1. Hg2O2Pd3 (R-3m, #166): PBEsol resistivity anisotropy ρ_max/ρ_min 6.00, ρel-ph (T = 300 K, lowest-resistivity direction) 14.37 micro-ohm cm
2. ordered Ga0.5Al0.5 (Cmc21, #36): r²SCAN ρel-ph (T = 300 K, lowest-resistivity direction) 9.25 micro-ohm cm, resistivity anisotropy ρ_max/ρ_min 7.30, phonon-limited resistivity at 77 K from the Ziman formula (r2SCAN) 2.54 micro-ohm cm, phonon-limited temperature coefficient of resistivity α (r2SCAN, 300 K) 0.37 % per K, Drude mean free time of electrons at 300 K from the r2SCAN functional 14.9 fs, r2SCAN plasma frequency 4.51 eV
3. AlLa2NO3 (I4mm, #107): r²SCAN D_calc 6.71 g/cm3, decomposition energy (negative if stable) 48 meV atom⁻¹, energy of cohesion 6.59 eV/atom
4. Sn2As (P-3m1): r²SCAN+rVV10 formation enthalpy 0.01 eV/atom
5. orthorhombic inverse perovskite Ca3OSi (Pnma, #62): r²SCAN+rVV10 magnetic moment per atom 0.00 μB per atom
6. Cs2Se2 (Immm, #71): PBEsol calculated band gap 1.27 eV
7. Y4C4I3Br (Cm): r²SCAN+rVV10 spin polarization of the current (negative for minority spin) 0.0 %, rms group velocity of electrons at the Fermi energy 5.14 10⁵ m/s, smallest unscreened plasma frequency for any polarisation direction 0.39 eV, ρ × λ 30.2 10⁻¹⁶ Ω m², resistivity times electron mean free path along the axis where the product is smallest 15.7 10⁻¹⁶ Ω m², ρ0λ along the worst transport axis 867.1 10⁻¹⁶ Ω m²
8. AsO8PSb2 (P21/m, #11): r²SCAN cell volume per atom 14.6 Å^3/atom
9. Au3Cd (P63/mmc, #194): PBEsol D_calc 16.71 g/cm3, DOS(EF) 0.26 per eV per atom
10. Cl6NaPPd (P-1, #2): G0W0 with the Bethe-Salpeter equation (from r²SCAN) calculated optical band gap (G0W0-BSE) 2.16 eV, energy of the lowest-lying direct excitonic state at the G₀W₀+BSE level 2.20 eV, binding energy of the lowest-lying singlet exciton with one-shot GW energies 1.99 eV
11. Ag2Cl6Pd (P-31m, #162): HSE06 calculated smallest direct gap 1.31 eV
12. RbNa2BN2 (Immm): r²SCAN D_calc 2.93 g/cm3, decomposition energy (negative if stable) 149 meV atom⁻¹, energy of cohesion 3.61 eV/atom
13. Ca3PbF4 (P4/mmm): r²SCAN+rVV10, for the best-conducting or the mean polarisation threshold energy for interband transitions to give ε″ = 1 (most conductive or averaged polarisation) 3.16 eV, lowest plasmon energy (best-conducting or mean polarization) 2.47 eV
14. strontium imide (R3m, #160): DD-r²SCANH with spin-orbit coupling energy by which the lowest direct gap exceeds the band gap with the DD-r2SCANH functional 0.46 eV
15. Ba2BrInO3 (P4/nmm, #129): G0W0 with spin-orbit coupling calculated band gap 3.78 eV
16. SnSr2Te3 (Imm2, #44): r²SCAN cell volume per atom 36.5 Å^3/atom